monoclinic Be₂Sn₂As₃P [C2, No. 5] was studied in HSE06, where its theoretical band gap equals 1.36 eV.